## Te3 Ti2 [P-31c, no. 163], under uniaxial strain of +1.6% in the [0001] direction
DFT (PBEsol) results
calculated band gap: 0.00 eV

## Ge3Si3N8 [R-3m], +1.5% biaxial strain in the (0001) plane, other dimensions held
PBE+D3(BJ) results
calculated band gap: 2.48 eV

## BiIn3Se2Te4 [Cm]
r2SCAN+rVV10 results
remark: doubtful
density of states within about 0.2 eV of the Fermi level: 0.162 states/eV per atom

## Ti2N2O [Cmc21], -3% uniaxial strain along [001], other dimensions held
SevenNet-0 (machine-learned potential) results
energy relative to the unstrained cell: 2.831 meV/atom
uniaxial stress, positive in tension: -1.703 GPa